First-principles data

The neutral O_i defect in Ge5SiN8 [F-43m, cubic] (28-atom cell, from the pure elements) was studied in revPBE+D3(BJ) (remark: doubtful: it includes the strain energy of another functional's geometry), where its formation energy equals 1.19 eV. A neutral Be vacancy in Be2Li [Fd-3m] (48-atom cell, Be-rich) was studied in PET-MAD-S 1.6 (machine-learned potential), where its formation energy equals 1.32 eV.